Calculated properties

r²SCAN gives substitutional Au on the Ge site at the Lomer dislocation core in Ge (germanium) (space group Fd-3m) (Burgers vector 1/2⟨110⟩, line along ⟨110⟩, glide plane (001), core structure: 5/7 ring, one defect per 16.1 Å of line) (remark: the crystal between the cell's cores is strongly sheared) a distance from Au to its nearest atom (at the core, charge -1) of 2.48 Å, a Löwdin charge of Au (at the core, charge -1) of 0.66 e, a distance of its best site from the core's centre (charge -1) of 4.9 Å and an excess Voronoi volume of its best site in the clean core (charge -1) of 2.5 %.